Formula  Space group  Theory  Result
Fe₂RhIr₃  No. 63  r2SCAN meta-GGA  iron 3d occupation number per atom 6.5; occupied Fe 3d band center relative to the Fermi level -3.35 eV; rhodium 4d occupation number per atom 8.3; occupied Rh 4d band center relative to the Fermi level -3.17 eV; iridium 5d occupation number per atom 7.9; occupied Ir 5d band center relative to the Fermi level -3.62 eV
Nd₇AsBr₁₂  No. 148  r2SCAN+rVV10  neodymium 5d occupation number per atom 2.0; occupied Nd 5d band center relative to the Fermi level -3.30 eV; arsenic 4s occupation number per atom 1.4; occupied As 4s band center relative to the Fermi level -11.20 eV; arsenic 4p occupation number per atom 3.5; occupied As 4p band center relative to the Fermi level -3.26 eV
RbLiSnTe₂  No. 12  r2SCAN+rVV10  rubidium 4p occupation number per atom 6.0; occupied Rb 4p band centre relative to the VBM -11.51 eV; tin 5s occupation number per atom 1.7; occupied Sn 5s band centre relative to the VBM -6.14 eV; tin 5p occupation number per atom 2.2; tellurium 5s occupation number per atom 1.8
Sr₂ZnGe  No. 11  r2SCAN meta-GGA  zinc 3d occupation number per atom 10; occupied Zn 3d band centre relative to the VBM -7.21 eV; germanium 4s occupation number per atom 1.8; occupied Ge 4s band centre relative to the VBM -7.78 eV; germanium 4p occupation number per atom 4.3; occupied Ge 4p band centre relative to the VBM -1.41 eV
Sc4In  I4/m  r2SCAN meta-GGA  scandium 3d occupation number per atom 1.8; occupied Sc 3d band center relative to the Fermi level -0.96 eV; indium 5s occupation number per atom 1.3; occupied In 5s band center relative to the Fermi level -5.87 eV; indium 5p occupation number per atom 2.9; occupied In 5p band center relative to the Fermi level -2.00 eV
CaMg(PO4)F  C2/c  r2SCAN meta-GGA  phosphorus 3p occupation number per atom 1.0; occupied P 3p band centre relative to the VBM -4.59 eV; oxygen 2p occupation number per atom 5.2; occupied O 2p band centre relative to the VBM -2.26 eV; fluorine 2p occupation number per atom 5.8; occupied F 2p band centre relative to the VBM -3.50 eV
Pt(NH3)2Cl2  P-1  r2SCAN+rVV10  chlorine 3p occupation number per atom 5.5; occupied Cl 3p band centre relative to the VBM -3.66 eV
ZrGeTe₃Se  No. 36  r2SCAN+rVV10  zirconium 4d occupation number per atom 3.0; occupied Zr 4d band centre relative to the VBM -2.60 eV; germanium 4s occupation number per atom 1.6; occupied Ge 4s band centre relative to the VBM -8.26 eV; germanium 4p occupation number per atom 2.4; tellurium 5s occupation number per atom 1.8